crystal & symmetry & case & functional & remark & E_surf [J m⁻²] \\
\hline
Ga6Mn5 & Immm, No. 71 & (010) surface plane, film 9.2 angstroms in thickness & PBEsol & - & 1.9 \\
Al6Co5Fe & Cmmm, No. 65 & (010) surface plane, film 6.0 angstroms in thickness & PBEsol & - & 2.6 \\
FInO3Se & P21/m, No. 11 & (010) surface plane, film 10.2 angstroms in thickness & PBEsol & - & 0.3 \\
alpha-Na3S4Sb & - & (001) surface plane, film 10.8 angstroms in thickness & PBEsol & - & 0.3 \\
MgRh3Y2 & P-3m1, No. 164 & (10-10) surface plane, film 4.0 angstroms in thickness & HISS & doubtful: it includes the strain energy of another functional's geometry & 1.6 \\
AlB2-type TaB2 & P6/mmm & (10-11) surface, 12.4 Å film & r2SCAN & - & 1.5 \\
ordered InAs0.6Sb0.4 & C2/m, No. 12 & (001) surface plane, film 13.1 angstroms in thickness & LDA & doubtful: it includes the strain energy of another functional's geometry & 0.5 \\
GaAl3BAs5 & R3m & (11-20) surface, 3.9 Å film & MS-PBEl & doubtful: it includes the strain energy of another functional's geometry & 0.5 \\
SrIn5 & Cmmm & (100) surface, 7.0 Å film & r2SCAN & - & 0.5 \\
Cs3O4Pt & I4/mmm, No. 139 & (100) surface plane, film 10.1 angstroms in thickness & SOGGA & doubtful: it includes the strain energy of another functional's geometry & 0.4 \\
Bi3SbSe6 & P21/m, No. 11 & (010) surface plane, film 8.2 angstroms in thickness & MACE-MPA-0 (machine-learned potential) & - & 0.2 \\
Ag2Ga2Zn3 & C2/m, No. 12 & (100) surface plane, film 8.6 angstroms in thickness & PBEsol & - & 1.0 \\
ordered Mg0.5Zn0.5SiO3 & C2/c, No. 15 & (001) surface plane, film 9.9 angstroms in thickness & r2SCAN & - & 1.4 \\
ScCuSnSe2Te & Cmcm & (110) surface, 11.3 Å film & PBEsol & - & 0.5 \\
Sc6Rh5Ge & Immm & (001) surface, 20.5 Å film & HSE06 & doubtful: it includes the strain energy of another functional's geometry & 1.7 \\
Ni3Ta2 & P4/nmm, No. 129 & (110) surface plane, film 8.9 angstroms in thickness & PBEsol & - & 2.5 \\